Compound, Space group, Case, experiment, Functional, Remark, Result
Co3NiSi8, Pmmm, "V_Co^{×} defect (site 1 of 2), 24-atom cell", -, DFT-LDA, -, density of states within about 0.4 eV of the Fermi energy 0.268 states/eV per atom
KCoMnAs2, I-4m2, "neutral Co vacancy, 25-atom cell, from the pure elements", -, MACE-MPA-0 (machine-learned potential), -, formation energy 1.22 eV
tantalum pentoxide (Ta2O5), Cmmm, "(010) surface, 19.7 Å film", Ta2O5 (phase not stated): electron affinity = 3.3 eV, r²SCAN, -, E_vac − E_CBM 4.57 eV
diindium pentatelluride (In2Te5), I4/m, -, In2Te5 (phase not stated): formation enthalpy = -175.3 kJ/mol (298.15 K), r²SCAN, doubtful: it includes the strain energy of another functional's geometry, formation energy per atom -0.31 eV per atom